## amorphous As0.45Te0.3Se0.2Ge0.05
r2SCAN+rVV10 results
remark: a learned potential made the glass
volumetric mass density: 4.929 g/cm^3
Young's modulus: 16.9 GPa
CN_avg: 2.58
average distance between bonded atoms: 2.545 Å
formation energy per atom (E_form): 0.0470 eV per atom

## amorphous As0.5Te0.45Sb0.05
r2SCAN+rVV10 results
remark: a learned potential made the glass
volumetric mass density: 5.400 g/cm^3
Young's modulus: 20.9 GPa
CN_avg: 2.60
formation energy per atom (E_form): 0.110 eV per atom

## amorphous La0.54Zr0.36Nb0.1Ox
r2SCAN+rVV10 results
remark: a learned potential made the glass
volumetric mass density: 5.862 g/cm^3
Young's modulus: 92.3 GPa
average cation coordination number: 6.61
average distance between bonded atoms: 2.322 Å
formation energy per atom (E_form): -3.64 eV per atom

## amorphous Co80P14C6
r2SCAN results
remark: a learned potential made the glass
volumetric mass density: 8.138 g/cm^3
CN_avg: 11.6
average distance between bonded atoms: 2.454 Å
formation energy per atom (E_form): 0.0301 eV per atom

## amorphous Si0.67Zr0.17Y0.16Ox
r2SCAN results
remark: a learned potential made the glass
total dielectric constant (electronic + ionic): 8.31

## amorphous Si0.62B0.23Na0.15Ox
r2SCAN with HSE06's shift results
remark: a learned potential made the glass
theoretical Tauc-plot optical bandgap: 7.22 eV
n (λ = 633 nm): 1.475

## amorphous silicon boron aluminum oxynitride (Si0.57B0.31Al0.12O1.411N0.249)
r2SCAN with HSE06's shift results
remark: a learned potential made the glass
theoretical Tauc-plot optical bandgap: 6.04 eV
n (λ = 633 nm): 1.557

## amorphous silicon boron magnesium oxynitride (Si0.64B0.28Mg0.08O1.166N0.41)
r2SCAN+rVV10 results
remark: a learned potential made the glass
volumetric mass density: 2.430 g/cm^3
Young's modulus: 97.1 GPa
average cation coordination number: 3.74
average distance between bonded atoms: 1.640 Å
formation energy per atom (E_form): -2.30 eV per atom

## amorphous La0.5Nb0.37Ba0.13Ox
r2SCAN with HSE06's shift results
remark: a learned potential made the glass
theoretical Tauc-plot optical bandgap: 4.72 eV
n (λ = 633 nm): 2.054

## amorphous Te0.5Ge0.32Se0.13S0.05
r2SCAN+rVV10 results
remark: a learned potential made the glass
volumetric mass density: 5.018 g/cm^3
Young's modulus: 19.9 GPa
CN_avg: 2.65
average distance between bonded atoms: 2.576 Å
formation energy per atom (E_form): -0.0171 eV per atom

## amorphous silicon boron oxynitride (Si0.95B0.05O0.608N0.912)
r2SCAN with HSE06's shift results
remark: a learned potential made the glass
theoretical Tauc-plot optical bandgap: 5.32 eV
n (λ = 633 nm): 1.834

## amorphous S0.62As0.22Ge0.09Ga0.07
r2SCAN+D3 results
remark: a learned potential made the glass
formation energy per atom (ΔEf): -0.225 eV per atom

## amorphous Co87Hf7B6
r2SCAN results
remark: a learned potential made the glass
volumetric mass density: 9.487 g/cm^3
CN_avg: 12.4
average distance between bonded atoms: 2.517 Å
formation energy per atom (E_form): 0.0247 eV per atom

## amorphous Se0.72P0.15Te0.13
r2SCAN with HSE06's shift results
remark: a learned potential made the glass
n (λ = 1550 nm): 3.034

## amorphous Zn0.4B0.24Ge0.18Si0.18Ox
r2SCAN results
remark: a learned potential made the glass
total dielectric constant (electronic + ionic): 7.84

## amorphous La50Zr31Hf19 oxide
r2SCAN+rVV10 results
remark: a learned potential made the glass
volumetric mass density: 6.565 g/cm^3
Young's modulus: 110 GPa
average cation coordination number: 6.58
average distance between bonded atoms: 2.307 Å
formation energy per atom (E_form): -3.74 eV per atom